Calculated properties

crystal	symmetry	system	theory	remark	result
Pd8GaGe2	Immm	-	phonons alone in r²SCAN, at 300 K	-	conduction-electron mean free path at 300 K calculated with r2SCAN plus any correction for spin-orbit interaction 10.3 nm; phonon-limited electrical resistivity at 300 K 16.55 micro-ohm cm
Ba3SrRe2O9	P-3m1	-	r²SCAN, with independent particles	-	film k at 193 nm 0.28; film RI at 193 nm 2.35
BaGe4O9	P321	-	DFT (r2SCAN)	-	net spin moment 0.00 μB per atom
Y4InN3	P6_3/mmc	(10-13) face	DFT (r2SCAN)	perhaps lowered by a distortion	surface formation energy 1.48 J/m2
antiperovskite La3InO	Pm-3m	-	isotropic Eliashberg theory in r²SCAN	-	Tc (iso. Eliashberg, r2SCAN, incl. any SOC correction) 0.0 K
Tb2SbN	P4/nmm	-	r²SCAN+rVV10	4f moments left out	net spin moment 0.00 μB per atom
RhSbS	P213	-	the Bethe-Salpeter equation for an X-ray absorption spectrum (on r²SCAN's bands)	-	σ_abs at the first S K-edge XAS peak (BSE) 0.29 Mb
HfTi2	P6/mmm	-	DFT (PBEsol)	-	resistivity of a square wire of width 8 nm at 300 K 54.4 micro-ohm cm
CaYZn10	Pmmm	-	r²SCAN, quasi-harmonic to first order	-	αV/3 at 300 K (r2SCAN) 18.7 ppm/K; mode-averaged Grüneisen parameter at 300 K calculated with the r²SCAN functional 1.86; αV BT (300 K, r²SCAN) 4.42 MPa/K
D03 TaW3	-	-	DFT (r2SCAN)	-	median-to-maximum ratio of the plasma frequencies along the three principal axes 1; α_sol (flat surface) 37 %; visible light transmittance of a film 10 nm thick 22 %; LSPR quality factor −ε′/ε″ (λ = 633 nm) 0.22; reflectance (633 nm) 59 %; absolute reflectance anisotropy between polarizations at 633 nm 0 points
CdAlSbTe	R3m	-	HSE06+D3	-	average volume per atom 30.4 Å^3/atom
half-Heusler MgNiSb	F-43m	-	DFT (r2SCAN)	-	mean screening shift of the Ni 2p3/2 core level 0.05 eV
HfNbC2	I4_1/amd	(001) face	DFT (r2SCAN)	-	surface formation energy 1.67 J/m2
Ru2Si	Pnma	(013) face	r²SCAN+rVV10	-	work function φ 4.90 eV
Hf5Ge3	P63/mcm	-	DFT (r2SCAN)	-	bulk modulus K 141 GPa
NaZn3V4O12	R-3	gap: own, wavelength: 365, period: 100, width: 30, height: 150	r²SCAN+U, with independent particles	-	film RI at 365 nm 2.64; film k at 365 nm 1.54